ωB97X-D3(BJ) gives the metathesis reaction TaH2I3 + SiH4 → TaH3I2 + SiH3I in the gas phase a Ta–I interatomic distance for the bond that reacts in the first reactant of 2.60 Å, a MBO(Ta–I) for the reacting bond in the first reactant of 1.28, a Hirshfeld charge of Ta in the first reactant of 0.38 e, a length of the reacting Si–H bond in the second reactant of 1.48 Å, a Mayer's bond order for the reacting silicon-hydrogen bond in the second-listed reactant of 0.96 and a Hirshfeld partial charge on the Si atom of the second reactant of 0.29 e.